At the PET-MAD-S 1.6 (machine-learned potential) level, Al2GaInSb4 (P3m1) shows a G_Hill of 25.76 GPa, a Hill Young's modulus EH of 65.59 GPa, a second-order elastic constant C11 of 86.04 GPa, a second-order elastic constant C12 of 33.08 GPa, a second-order elastic constant C13 of 23.84 GPa and a second-order elastic constant C33 of 100.2 GPa.